compound	case	method	remark	thermodynamic charge transition level ε(+2/+1) referenced to the Si0.75Ge0.25 valence band maximum [eV]	thermodynamic charge transition level ε(+2/0) referenced to the Si0.75Ge0.25 valence band maximum [eV]
O vacancy near the SiO2/strained-Si0.75Ge0.25(110) interface, strain set by Si	distance to interface 2 = 0.6 Å, in a-SiO2, Si coordination number 2	HISS	one site in one model; one charge is only metastable; not converged with the cell's size; the same calculation in HSE06 missed its lab check	-0.19	-1.48